Task: estimate the Quantum ESPRESSO (PBE, charged gate) result for Cl/Ge₁Si₁/H with 0.5% tensile strain and electron doping of 1.5×10¹³ cm⁻².
Answer: Stark shift of Eg 43 meV